{"compound": "amorphous phase of InGaZnO4 (270 K/ps quench)", "system": "In atom (bonded to 6 O; 2.52 Å from the defect) at interstitial H (charge -1; as a hydroxyl; nearest metals Ga at 2.4 Å, In at 2.5 Å, Zn at 2.5 Å, In at 2.8 Å and In at 2.8 Å)", "method": "DFT (r2SCAN)", "remark": "such values missed their lab check, which had only other elements; a learned potential made the glass; metals trap two of the electrons, and in HSE06 such forms are almost never as stable as charge +1; includes a lasting rearrangement of the glass", "indium-115 quadrupolar coupling C_Q [MHz]": -137, "electric-field-gradient (EFG) asymmetry η": 0.16}